Calculated properties

(110) intermetallic Sc₄FeAl₃ surface in P4/mmm, film 6.8 angstroms in thickness | HSE06 | workfunction: 4.08 eV
yttrium tungsten nitride (YWN₃) in Pm | r²SCAN | a: 4.048 angstrom | b: 3.618 angstrom | c: 5.563 angstrom
(112̄0) intermetallic FeCo₃Ni₄ surface in R3m, film 4.9 angstroms in thickness | PET-OMat-S (machine-learned potential) | γ_surf: 2.41 J/m2
HfTaGe in P4/nmm | r²SCAN | density of states N(E) averaged over approximately E_F ± 0.2 eV: 0.360 states/eV per atom
Ti2NbMoC4 in R-3m, (11-20) surface, 4.6 Å film | HSE06 (remark: doubtful: it includes the strain energy of another functional's geometry) | γ_surf: 3.56 J/m2
B₂La₃N₄ in Immm, fluorine substituting for nitrogen (F_N), 1/16 substitution | BEEF-vdW | density of states N(E) averaged over approximately E_F ± 0.4 eV: 0.181 states/eV per atom
CsMnAs in P4/nmm, Al substituting for Mn, 1 in 8 | r²SCAN (remark: doubtful: the cell's symmetry or starting geometry may have kept it from a lower structure) | density of states N(E) averaged over approximately E_F ± 0.4 eV: 0.203 states/eV per atom | degree of spin polarisation around E_F: -0.46 % | net μ_spin per cell: 3.937 Bohr magnetons
thallium platinum chloride (Tl₂PtCl₆) in Fm3̄m, (111) face, film 11.2 angstroms in thickness | r²SCAN | electron affinity χ: 5.08 eV
rutile VO2 in P42/mnm, Br substituting for O, 1 in 16 | BEEF-vdW | density of states N(E) averaged over approximately E_F ± 0.4 eV: 0.416 states/eV per atom | degree of spin polarisation around E_F: 87.80 % | net μ_spin per cell: 8.998 Bohr magnetons | maximum local spin moment: 1.333 Bohr magnetons
NaRhS2 in P-3m1, (11-20) surface, 9.0 Å film | PBEsol | ionisation energy: 4.59 eV
cesium silver gallium chloride (Cs₂AgGaCl₆) in Fm3̄m, (110) face, film 10.8 angstroms in thickness | r²SCAN | γ_surf: 0.23 J/m2
Al₄CO₄ in Cmc2₁, tellurium substituting for aluminum (Te_Al) (site 3 of 3), 1/24 substitution | HSE06 | a: 5.780 angstrom | b: 8.538 angstrom | c: 9.158 angstrom | average distance from the dopant site to its 4 nearest neighbors: 2.230 angstrom | ΔV/V (per-atom volumes): 1.292 %
copper indium aluminum selenide (CuIn₄AlSe₈) in P4̄2m, sulfur substituting for selenium (S_Se) (next to 1 Al and 2 In), 6.25% S substitution | PBEsol | theoretical largest eigenvalue gap in the neighborhood of the Fermi level: 0.295 eV | theoretical E_gap (HOMO-LUMO): 0.295 eV
(101̄0) intermetallic UIrAl surface in P6̄2m, film 5.9 angstroms in thickness | r²SCAN | magnetic moment: 0.86 μB/atom
AlAs₂In₂Sb in Cm | PET-OMAD-S (machine-learned potential) | lowest ω_opt(Γ) (< 0 if imaginary): 46.85 cm^-1
fcc Ir in Fm-3m, (311) surface, 3.5 Å film | PBEsol | density of states N(E) averaged over approximately E_F ± 0.2 eV: 1.612 states/eV per atom
Al₄InN₂P₃ in R3m, arsenic substituting for phosphorus (As_P) (site 2 of 3), 4.76% As substitution | r2SCAN+rVV10 | theoretical E_gap (HOMO-LUMO): 0.093 eV
cesium oxide (CsO₃) in P2₁/c, (001) face, film 7.7 angstroms in thickness | TASK (remark: doubtful: the cells may differ in a second way, such as a distortion that only some of them made, so their differences needn't come from the stated change) | ionisation energy: 3.86 eV
CaNi₂O₈P₂ in R3̄, neutral oxygen-site vacancy (V_O) (3-fold site), supercell size: 52 atoms | LDA | theoretical largest eigenvalue gap in the neighborhood of the Fermi level: 0.968 eV | theoretical E_gap (HOMO-LUMO): 0.968 eV
intermetallic Fe₂Ir₉Ni in P4/mmm | r²SCAN | density of states N(E) averaged over approximately E_F ± 0.4 eV: 1.135 states/eV per atom
intermetallic Pt₃Pd₂Zn₄ in P3̄m1 | r2SCAN+D3(BJ)-ATM | formation energy: -0.53 eV atom⁻¹
TiMoSn in I4/mmm, (110) surface, 8.9 Å film | HSE06 | theoretical E_g: 0.00 eV
intermetallic AuAg₁₄Zn in Amm2, neutral zinc-on-silver antisite (Zn_Ag) (site 1 of 7), supercell size: 32 atoms | vdW-DF2 | density of states N(E) averaged over approximately E_F ± 0.4 eV: 0.257 states/eV per atom
barium nickel silicide (BaNiSi) in Cmce | PBEsol | density of states N(E) averaged over approximately E_F ± 0.4 eV: 0.669 states/eV per atom | Voigt–Reuss–Hill shear modulus: 23.51 GPa | Hill Young's modulus E_H: 62.49 GPa | ν (Hill average): 0.329 | isotropic aggregate V_P: 4.175 km/s | speed of sound (shear waves, polycrystal): 2.107 km/s
potassium gallium hydride (KGaH₂) in Cmcm, (001) face, film 18.0 angstroms in thickness | PBEsol | γ_surf: 0.63 J/m2
(010) intermetallic Mn₆Ga₅Al surface in Cmmm, film 5.7 angstroms in thickness | r²SCAN | theoretical E_g: 0.00 eV
AsP in P3m1, sheet, 4 layers | rVV10 | density of states N(E) averaged over approximately E_F ± 0.2 eV: 0.131 states/eV per atom
silver copper tin telluride (AgCuSnTe₃) in P2₁/m, neutral copper-site vacancy (V_Cu), supercell size: 24 atoms | r²SCAN (remark: doubtful: the cells may differ in a second way, such as a distortion that only some of them made, so their differences needn't come from the stated change) | max. displacement of host atoms: 0.455 angstrom
zirconium tantalum vanadium germanide (Zr₂TaVGe₂) in Immm | MS-PBEl | density of states N(E) averaged over approximately E_F ± 0.4 eV: 0.547 states/eV per atom
HfPdNiAl in P-3m1, (10-10) surface, 10.8 Å film | r²SCAN | mean distance to the closest neighbouring atom: 2.487 angstrom | film thickness measured between the outermost atomic centers: 9.634 angstrom | min. internuclear distance: 2.383 angstrom
intermetallic RuZnCd₅ in Immm | HSE06 (remark: doubtful: the cell and its end members may not have kept one structure) | formation energy referenced to the Fm3̄m phases of RuZn₆ and RuCd₆: 33.71 meV atom⁻¹
potassium copper bismuth chloride (KCu₂BiCl₆) in P1̄, neutral chlorine-site vacancy (V_Cl), supercell size: 30 atoms | PBEsol | net μ_spin per cell: 1 Bohr magnetons | maximum local spin moment: 0.358 Bohr magnetons